Formula	Space group	Case	Method	Remark	Result
Zn$_3$SSe$_2$(100) slab	Cmc2$_1$, No. 36	t$_{film}$ = 17.6 Å	revPBE	-	ionization energy 5.71 eV
TaVRu2	P4/mmm	(110) surface, 6.2 Å film	PBEsol	-	⟨d$_{NN}$⟩ 2.564 Å; separation of the film's two opposite outermost atomic planes 4.183 Å; minimum interatomic distance 2.495 Å
In$_2$AlSb$_2$As(11$\bar{2}$0) slab	P3m1, No. 156	t$_{film}$ = 4.4 Å	PBEsol	-	⟨d$_{NN}$⟩ 2.620 Å; separation of the film's two opposite outermost atomic planes 3.110 Å; minimum interatomic distance 2.593 Å
alpha-ZrSi	Pnma	(010) surface, 5.7 Å film	r2SCAN	doubtful: it includes the strain energy of another functional's geometry	surface formation energy 1.84 J/m²
In$_4$N$_3$Br$_3$	Cm, No. 8	-	PBEsol	-	volume 22.2 Å³/atom
ordered Ge$_{0.75}$Si$_{0.25}$(10$\bar{1}$0) slab	P6$_3$mc, No. 186	H-terminated 6.8 Å slab	WC	-	ionization energy 4.51 eV
In$_2$Te$_2$S	Cm, No. 8	-	PBE	-	lattice constant a 14.33 Å; unit cell dimension b 4.262 Å; length of lattice vector c 6.187 Å
NbVC	P2$_1$/m, No. 11	-	PBEsol	-	minimum interatomic distance 2.037 Å